{"formula": "Rb3Zn2F7", "sg": "R3m", "xc": "r2SCAN", "density [g cm⁻³]": 3.51, "E_coh per atom [eV atom⁻¹]": 3.60}
{"formula": "Ti3Ta3Se8", "sg": "P-6", "xc": "r²SCAN+rVV10", "density [g cm⁻³]": 7.38, "E_coh per atom [eV atom⁻¹]": 5.46, "DOS at EF [per eV per atom]": 0.308}
{"formula": "SrSiO3", "sg": "Cm", "xc": "r2SCAN", "density [g cm⁻³]": 3.67, "energy relative to the most stable decomposition products [meV/atom]": 43, "E_coh per atom [eV atom⁻¹]": 6.22, "experimental value": "SrSiO3 (monoclinic, C2/c): density = 3.65 g/cm³"}
{"formula": "Hf2IrGe", "sg": "Pmn2_1", "xc": "r2SCAN", "density [g cm⁻³]": 14.02, "E_coh per atom [eV atom⁻¹]": 6.84, "DOS at EF [per eV per atom]": 0.149}
{"formula": "Mn3HF5", "sg": "Pmn2_1", "xc": "r2SCAN", "density [g cm⁻³]": 3.86, "energy relative to the most stable decomposition products [meV/atom]": 29, "E_coh per atom [eV atom⁻¹]": 4.21}
{"formula": "CsMnAs", "sg": "P4/nmm", "xc": "r²SCAN+rVV10", "density [g cm⁻³]": 5.16, "energy relative to the most stable decomposition products [meV/atom]": -134, "E_coh per atom [eV atom⁻¹]": 3.11}
{"formula": "Pt4ZnGa2Ge", "sg": "P1", "xc": "r2SCAN", "density [g cm⁻³]": 14.73, "energy relative to the most stable decomposition products [meV/atom]": 74, "E_coh per atom [eV atom⁻¹]": 4.79, "DOS at EF [per eV per atom]": 0.196}
{"formula": "PbS2O7", "sg": "C2/c", "xc": "PBE", "density [g cm⁻³]": 3.33, "energy relative to the most stable decomposition products [meV/atom]": -5, "E_coh per atom [eV atom⁻¹]": 4.40}